Computed values

- tetragonal Rh5MoV4 (space group #123): DFT (PBEsol) average DOS within approximately ±0.4 eV of the Fermi level 1.001 states/eV per atom, shear modulus (VRH average) 121.3 GPa, E_Hill 315.9 GPa, second-order elastic constant C11 488.2 GPa, second-order elastic constant C12 121.1 GPa, second-order elastic constant C13 187.4 GPa
- In3B3P5As (space group P3m1), Ga substituting for B (next to 3 As and 1 P), 1 in 9: AM05 average DOS within approximately ±0.4 eV of the Fermi level 0.106 states/eV per atom